1. Nb3Al2 (P4/mbm), (100) facet: DFT-r2SCAN work function 3.93 eV
2. Ga3AsSe3 (Cm): r²SCAN+rVV10 shear modulus 29 GPa, Young's modulus 72 GPa
3. Cr3B4 (Immm): r²SCAN, with faces that a learned potential relaxed and DFT didn't formation energy of a 5 nm particle, from slabs that a learned potential relaxed and DFT didn't -0.188 eV per atom
4. Ba3ZrO5 (I4/mcm): r²SCAN+rVV10 shear modulus 35 GPa, Young's modulus 90 GPa
5. Co7Al (Fm-3m), copper dissolved at low concentration: DFT-r2SCAN heat of solution of Cu 0.29 eV, heat of solution of Cu at saturation 0.29 eV, change of volume by one atom of Cu -1.3 Å³, excess of the heat at saturation over that from the element 0.00 eV
6. Ga7Re(BF4)8 (P1), (-111) facet: DFT-r2SCAN surface energy 0.07 J/m2
7. SrAs2S4 (P1): DFT-HSE06 theoretical least direct gap 2.23 eV, theoretical band gap with spin-orbit coupling 2.12 eV
8. NaBiTi2O6 (R3): DFT-r2SCAN depth of the self-trapped electron's level 0.93 eV, electron self-trapping energy 0.35 eV, self-trapping energy of an electron on a metal or metalloid 0.35 eV
9. Zn8Ge4Si4P15N (P1), (12-1) facet: DFT-r2SCAN surface energy 0.94 J/m2
10. SrAg2Sn2 (I4/mmm), (103) facet: r²SCAN+rVV10 surface energy 0.76 J/m2
11. α-GaGeTe: r²SCAN+rVV10 density 5.40 g/cm³, cohesive energy 3.48 eV/atom; vs experimental value: density 5.46 g/cm³ (rhombohedral, calculated from lattice parameters, X-ray)
12. CsC2N5 (C2/c): DFT-r2SCAN theoretical band gap 4.69 eV
13. La3Ir2Cu (Pnma), (001) facet: RPBE adsorption energy of H by RPBE -0.57 eV, adsorption energy of NH by RPBE -0.82 eV, adsorption energy of H less that of NH by RPBE 0.25 eV
14. double perovskite Sr2CdWO6 (P2_1/c), (100) facet: DFT-r2SCAN (remark: perhaps lowered by a distortion) surface energy 1.13 J/m2
15. YHg8Cd7O16 (C2/m): DFT-HSE06 net moment 0.00 μB/atom
16. Tl4Nb4O13 (R3m): DFT-r2SCAN density 7.69 g/cm³, energy above competing phases 44 meV/atom, cohesive energy 5.58 eV/atom, states at Fermi level 0.03 per eV per atom
17. Ti3GeO8 (Cmmm): r²SCAN+rVV10 energy of formation -2.98 eV/atom
18. ordered CaSnAs1.5P0.5 (C2): DFT-HSE06 theoretical least direct gap 1.45 eV
19. La9In4 (I4/m): DFT-r2SCAN (remark: the magnetic order is undecided) net moment 0.06 μB/atom
20. ZrWMo (Imma), (031) surface: DFT-r2SCAN surface energy 3.10 J/m2
21. HfTi5N5 (C2/m), (010) facet: the study of adsorption in HSE06+D4 (starting from r²SCAN's structures) adsorption energy of H by HSE06+D4 -0.79 eV, adsorption energy of Cl by HSE06+D4 -2.61 eV, adsorption energy of H less that of Cl by HSE06+D4 1.83 eV
22. Mg16InSn15O48 (R3): r²SCANh theoretical band gap 0.00 eV
23. Sc6Pt5Ag (Immm), (323) facet: DFT-r2SCAN work function 3.42 eV
24. CuGaSeS (I2_12_12_1): DFT-r2SCAN energy of formation -0.64 eV/atom
25. 2H-AuAlO2: r²SCAN+rVV10 shear modulus 78 GPa, Young's modulus 206 GPa
26. ordered Hf0.25Ti0.75 (P6/mmm): r²SCAN+rVV10 energy of formation 0.00 eV/atom
27. TiCrAs2 (P-3m1), (10-10) surface: DFT-r2SCAN work function 5.03 eV
28. Pd3Te2 (R32): revTPSS volume 20.8 Å³/atom
29. Ba3Ca2Si2N6 (C2/c): HSE06 with spin-orbit coupling where it matters, at 300 K density-of-states mass of the electrons in HSE06 0.56 mₑ
30. Ca3ZnO (Imma), (101) facet: DFT-r2SCAN (remark: on the Ca3O2 side of (101), next to Ca and Zn) energy of H2's fragments side by side in r2SCAN -1.37 eV
31. Pd8Ge (I4/mmm): DFT-r2SCAN energy of formation -0.16 eV/atom
32. SrPd (Cmcm): DFT-r2SCAN shear modulus 20 GPa, Young's modulus 53 GPa